DFT results

According to LDA, As1 B1 Ga1 Sb1 in R3m, #160 has a density of states N(E) averaged over approximately EF ± 0.2 eV of 0.363 states/eV per atom and a mean carrier speed at the Fermi energy of 8.961 10⁵ m/s.
According to PBE, ordered W0.4Mo0.6 in C2/m, #12 has a density of states N(E) averaged over approximately EF ± 0.2 eV of 0.576 states/eV per atom.
According to PBE, RbGaCuN2 in P-4m2 (+2% uniaxial strain along [001]) has a density of states N(E) averaged over approximately EF ± 0.2 eV of 0.799 states/eV per atom, an elastic strain energy of 1.998 meV per atom and a uniaxial stress (+ tensile, − compressive) of 1.279 GPa.
According to SCAN, ordered Ta0.5Nb0.5C in P-6m2, #187 has a density of states N(E) averaged over approximately EF ± 0.2 eV of 0.804 states/eV per atom and a mean carrier speed at the Fermi energy of 3.419 10⁵ m/s.
According to PBE, N2 Ta1 V1 in Amm2, #38 (+1.6% (001) biaxial strain) has a density of states N(E) averaged over approximately EF ± 0.2 eV of 0.099 states/eV per atom, an elastic strain energy of 11.13 meV per atom and an average in-plane stress (σxx + σyy)/2 (tensile > 0) of 11.22 GPa.
At the PBE level, Cd3In in Pm-3m shows a density of states N(E) averaged over approximately EF ± 0.2 eV of 0.365 states/eV per atom, a mean carrier speed at the Fermi energy of 12.90 10⁵ m/s, a shear modulus (VRH average) of 4.35 GPa, a VRH Young's modulus of 12.57 GPa, an elastic stiffness coefficient c11 of 53.72 GPa and an elastic stiffness coefficient c12 of 29.39 GPa.
At the PBE level, Co1 Ni1 Ru1 Si6 in P3m1, #156 (+3% (0001) biaxial strain) shows a density of states N(E) averaged over approximately EF ± 0.2 eV of 0.388 states/eV per atom.
According to PW91, TiS2 in P-3m1 (-3% biaxial strain in the (0001) plane) has a density of states N(E) averaged over approximately EF ± 0.2 eV of 0.229 states/eV per atom and a mean carrier speed at the Fermi energy of 4.175 10⁵ m/s.